DFT results

When CaScZnGaAs2O2 [R3m] (carriers: electrons) is calculated with HSE06 with spin-orbit coupling where it matters, at 300 K, the electron density-of-states effective mass (HSE06) is 1.66 m_e.
When Cr₂PtNiO₆ [No. 146] is calculated with r2SCAN+U, the ρ_calc is 7.45 g/cm^3 and the formation energy with respect to competing phases is 19 meV per atom.
When ZrPt₂O₄ [No. 88] (temperature: 300, grain: 50) is calculated with Boltzmann equation in PET-MAD, on a structure that the potential relaxed and DFT didn't, the coherence (tunnelling) conductivity normalised to total κ_L at room temperature (BTE, MLIP force constants) is 1.96 %, the 4-phonon scattering normalised by total scattering for heat-transporting modes at room temperature (phonon Boltzmann equation, MLFF) is 3.0 %, the phonon mean free path at 50% cumulative lattice thermal conductivity at room temperature (BTE, machine-learning potential) is 70.0 nm, the κ_lat (a axis, 300 K, MLIP-BTE) is 15.95 W/(m·K), the MLIP-BTE κ_l ∥ b at room temperature is 15.95 W/(m·K) and the κ_L along c at room temperature (MLIP-BTE) is 11.82 W/(m·K).
We ran r2SCAN meta-GGA on Th3N2 [P-3m1] and found that its volume per atom is 21 Å³/atom.
We ran r2SCAN meta-GGA on the (0001) surface of Zr3B4Se [P-6m2] and found that its specific surface energy is 1.3 J/m^2.
When LiGa6Si [R-3m] (temperature: 900, bands: hse06, carriers: holes, doping: 19) is calculated with strained cells' stresses (r2SCAN+rVV10), the longitudinal elastic constant c_l (input to AMSET) is 126 GPa.
We ran G0W0 from r2SCAN, before the exciton on GeTe₂Se₂S₆O₁₈F₆ [No. 2] and found that its one-shot GW bandgap before subtracting the exciton binding energy is 3.66 eV.
When LaCaBC₂ [No. 107] is calculated with r2SCAN meta-GGA, the volume per atom is 17 Å³/atom.
When the (01-18) surface of TiV3C4 [R-3m] is calculated with r2SCAN meta-GGA, the specific surface energy is 1.4 J/m^2.
We ran r2SCAN meta-GGA on BeNbZr₂B₅ [No. 156] and found that its shear modulus G is 225 GPa and its Young's modulus E is 515 GPa.
When CuPtO2 [Pmna] is calculated with r2SCAN+U, the volume per atom is 12 Å³/atom.
When a MgNa₂SiS₄(112̄) slab [No. 15] is calculated with r2SCAN+rVV10, the specific surface energy is 0.4 J/m^2.
When a HfPd₆O₈(110) slab [No. 225] is calculated with r2SCAN meta-GGA, the specific surface energy is 1.2 J/m^2.
When Ac2AsI2 [R-3m] is calculated with DFT-LDA, the volume per atom is 37 Å³/atom.
When Al₄Ga₃AgTl₂S₁₂ [No. 1] is calculated with r2SCAN meta-GGA, the K_0 is 25 GPa.
We ran Boltzmann equation in r2SCAN on Mg₂AlO₅B [No. 55] (temperature: 300) and found that its lattice thermal conductivity (κ_xx + κ_yy + κ_zz)/3 at room temperature (r2SCAN, BTE) is 19.14 W/(m·K), its lattice thermal conductivity along the least conductive direction at room temperature (r2SCAN) is 12.14 W/(m·K), its ratio of the largest to the smallest principal lattice thermal conductivity at room temperature calculated with r2SCAN is 2.4, its r2SCAN average phonon linewidth-to-frequency ratio at room temperature is 1.0 % and its relative coherence contribution to the lattice thermal conductivity at room temperature (BTE, r2SCAN) is 6.00 %.
We ran HSE06 hybrid DFT on Ba(N3)F [P4/nmm] and found that its volume per atom is 17 Å³/atom.
When rhombohedral WLaN₃ is calculated with r2SCANh, the high-frequency dielectric constant ε_∞ is 10.36, the minimum optical phonon frequency at q = 0 is 86 1/cm and the frequency of the highest optical mode at the Γ point (LO–TO splitting included) is 1005 1/cm.
When Mn₄CsO₈ [No. 8] is calculated with r2SCAN meta-GGA, the K_0 is 147 GPa.
When CsB₁₂N₁₅ [No. 1] is calculated with r2SCAN meta-GGA, the calculated band-gap energy is 3.7 eV.
We ran perturbation theory (r2SCAN) on BeGeN₂ [No. 92] and found that its electronic contribution to the dielectric constant as entered in AMSET is 4.8.
We ran r2SCAN meta-GGA on a GaKCs₂OS₂(111̄) slab [No. 14] and found that its specific surface energy is 0.3 J/m^2.
We ran r2SCAN meta-GGA on Zn₃Co [No. 194] and found that its magnetization M is 0.0 μ_B/atom.
When a BeScSi(0001) slab [No. 194] is calculated with r2SCAN meta-GGA, the specific surface energy is 2.0 J/m^2.
We ran G0W0 from r2SCAN on Ga₂ZnPt₂ [No. 164] and found that its G0W0 electron lifetime at 2 eV is 16.8 fs, its λ_IMFP of electrons at an energy of 2 eV (G0W0) is 14.0 nm, its λ_IMFP of electrons at an energy of 5 eV (G0W0) is 3.2 nm, its G0W0 hole lifetime at 2 eV is 11.1 fs and its hole IMFP at 2 eV (G0W0) is 3.9 nm.
When Pd₅P₈S₂ [No. 14] (wavelength: 630, thickness: 500, diameter: 5, bias: 0, gap: HSE06, bands: semilocal) is calculated with HSE06, with r2SCAN's spin-orbit correction, the calculated band gap energy E_g of the photodiode material is 1.32 eV.
We ran HSE06 hybrid DFT on BaZnHBO₃ [No. 174] and found that its calculated band-gap energy is 5.1 eV.
We ran r2SCAN+U on an AlNiBO₄(121) slab [No. 62] and found that its specific surface energy is 1.6 J/m^2.
When Sn2GeRuS4 [P1] is calculated with r2SCAN meta-GGA, the ρ_calc is 5.05 g/cm^3, the formation energy with respect to competing phases is 113 meV per atom and the crystal binding energy relative to isolated atoms is 3.96 eV atom⁻¹.
When Li2GaGeO3N [Pmn21] is calculated with r2SCAN meta-GGA, the electron band mass is 0.36 m_e.
We ran r2SCAN+rVV10 on CuLa₂SbS₅ [No. 62] and found that its magnetization M is 0.0 μ_B/atom.
When an Ir₃AgO₈(201) slab [No. 12] is calculated with r2SCAN meta-GGA, the specific surface energy is 1.1 J/m^2.